Calculated properties

(111) surface of germanium with every outermost atom terminated by a single hydrogen atom, etch step (*Ge)GeH2Cl + HCl(g) → *GeH + GeH2Cl2(g) (HCl breaking the last Ge-Ge back bond), lateral cell size: 1.25 nm² by r2SCAN+rVV10 (remark: its k-points omit Γ, so the gap may be too wide) → lowest unoccupied level of the slab (after the step, with any gaseous product gone, relative to vacuum) -3.20 eV
Si0.5Ge0.5(100)-(2×1), with one H on each dimer atom, etch step (*Ge)2(*SiH)Ge• + COF2(g) → (*Ge)2(*SiH)GeF + COF(g) (the dangling bond taking F from COF2), 1.22 nm² cell by r2SCAN+rVV10 (remark: its k-points omit Γ, so the gap may be too wide; one random arrangement of the alloy) → lowest unoccupied level of the slab (after the step, with any gaseous product gone, relative to vacuum) -3.73 eV
NH2/NH-terminated β-Si3N4(0001) (6.0 and 6.0 nm⁻², respectively), reaction N-SiH2(NMe2)* + NH3 → N-SiH2(NH2)* + HNMe2 (co-reactant's ligand exchange; following N-H* + SiH2(NMe2)2 → N-SiH2(NMe2)* + HNMe2; the grafted Si is bonded to one NH of the surface), computational cell spanning 1.50 nm^2 by HSE06-D3(BJ)//r2SCAN+rVV10 → lowest unoccupied level of the slab (after the step, with any gaseous product gone, relative to vacuum) -0.73 eV
H-covered Si(001)-2×1, strained by −3.0% in its plane, neutral Ga atom on Si's site, 2.22 nm² cell by r2SCAN+rVV10 (remark: its k-points omit Γ, so the gap may be too wide) → lowest unoccupied level of the slab (with Ga in the top atomic layer, without that site's H, relative to vacuum) -3.71 eV
a-SiO2 (4.1 F/nm²), etch step (*O)SiF3 + COF2(g) → *OCOF + SiF4(g) (COF2 breaking the last Si-O back bond; once the site has reacted with 2 HF), at the Si atom initially coordinated to three F at 1.56, 1.57 and 1.57 Å and one O at 1.60 Å, breaking the 1.60 Å bond, 1.45 nm² supercell by r2SCAN+rVV10 (remark: one edge is a state of the slab's back; one patch of a glass that a learned potential made; one site of one small amorphous model; the surface is metastable, as it has a lower form) → lowest unoccupied level of the slab (after the step, with any gaseous product gone, relative to vacuum) -2.28 eV
Si(100)-(2×1), with one OH and one H on each dimer, and every OH on the same side of the row, reaction O-H* + AlMe2(OiPr) → O-AlMe(OiPr)* + CH4 (first ligand exchange), 1.18 nm² cell by r2SCAN+rVV10 (remark: its k-points omit Γ, so the gap may be too wide) → lowest unoccupied level of the slab (after the step, with any gaseous product gone, relative to vacuum) -3.08 eV